HSE06 gives interstitial Mg in trigonal Te (P3121) (with the pure elements as reservoirs) (remark: an unsure finite-size correction; a lower state may be missing; not checked against measurements) a formation energy with Fermi level in mid gap of -0.10 eV, a most stable charge with Fermi level in mid gap of 2 e, a formation energy with Fermi level at valence band top (charge +2) of -0.83 eV and a formation energy with Fermi level at valence band top (charge 0) of 0.29 eV.